* bare TiN(100) versus amorphous Al2O3 with 7.2 OH per nm², initial uptake of bis(tert-butylimido)bis(dimethylamido)molybdenum after the inhibitor butanal (100 Pa; a layer with a one-molecule gap in each cell wherever it stays), precursor at 10 Pa: transition-state theory on optB88-vdW//r2SCAN+rVV10 (no better than guessing on published processes) (remark: r2SCAN+rVV10 missed its lab check on sticking probabilities; first steps on ideal surfaces, not a film's selectivity; one patch of a glass that a learned potential made; the slab has a lower form; this approach missed its lab check on selectivity; uptake on Al2O3 is rough; uptake on TiN(100) is rough) log₁₀(r(TiN(100))/r(Al2O3)), T = 150 °C -26.5, log₁₀(r(TiN(100))/r(Al2O3)), T = 250 °C -24.2